## BaBiHgK (P4/nmm)
HSE06 results
theoretical VBM–CBM gap: 1.00 eV

## LiSrP (P63/mmc)
PBE results
theoretical VBM–CBM gap: 1.37 eV

## MoRb₂Se₄ (Pnma)
HSEsol results
theoretical VBM–CBM gap: 1.58 eV

## CsYZn2Po4 (P-3m1)
HSE06 results
theoretical VBM–CBM gap: 0.48 eV

## Sr2CoH5 (P4/nmm)
HSE06 results
theoretical VBM–CBM gap: 1.04 eV

## Ag₂K₂Se₄Sn (Ibam)
r2SCAN results
theoretical VBM–CBM gap: 1.15 eV
experimental value: Ag2K2Se4Sn (monoclinic): band gap = 1.8 eV (single crystal)

## F₃RbSn (Pmn2₁)
HSE06 results
theoretical VBM–CBM gap: 4.58 eV

## GdRh3B2 (P6/mmm)
r2SCAN results
theoretical VBM–CBM gap: 0.00 eV

## B₂MgO₄ (I4̄)
HSE06 results
theoretical VBM–CBM gap: 8.60 eV

## Al₂SnTe₄ (I4)
r²SCAN+rVV10 results
theoretical VBM–CBM gap: 1.42 eV

## Po₂Yb (I4/mcm)
r2SCAN results
theoretical VBM–CBM gap: 0.00 eV

## NaCaAs (Pnma)
HSE06 results
theoretical VBM–CBM gap: 1.77 eV

## B1 ClCs
HSE06 results
theoretical VBM–CBM gap: 6.25 eV
experimental value: ClCs (ClCs type, Pm-3m): band gap = 8.3 eV (mostly low-temperature values)

## AlO₄P (R3̄m)
HSE06 results
theoretical VBM–CBM gap: 7.07 eV
experimental value: AlO4P (phase not stated): optical gap = 8.1 eV

## BeF₄O₄P₂ (I4₁22)
HSE06 results
theoretical VBM–CBM gap: 8.25 eV

## Ag₅Ba₂S₆Y (C2/m)
HSE06 results
theoretical VBM–CBM gap: 2.24 eV

## BeBiCl₅ (C2/c)
r²SCAN+rVV10 results
theoretical VBM–CBM gap: 3.68 eV

## LiO₅V₂ (P1)
r²SCAN+U results
theoretical VBM–CBM gap: 1.14 eV

## AlF₆LiSr (P3̄1c)
r2SCAN results
theoretical VBM–CBM gap: 8.35 eV
experimental value: optical gap = 10.4 eV (optical absorption edge)

## B₂K₃O₁₂Ta₃ (P6̄2m)
r2SCAN results
theoretical VBM–CBM gap: 3.24 eV
experimental value: band gap = 4.0 eV (powder, polymerisable complex gel synthesis)

## Li2CrO4 (Cmcm)
HSE06 results
theoretical VBM–CBM gap: 3.88 eV

## AuK₃S₂ (Ibam)
HSE06 results
theoretical VBM–CBM gap: 3.24 eV

## Bi2OCl2F2 (P21/m)
r²SCAN+rVV10 results
theoretical VBM–CBM gap: 3.29 eV

## LiO₂Ta (P6₃/mmc)
DD-r²SCANH with spin-orbit coupling results
theoretical VBM–CBM gap: 2.70 eV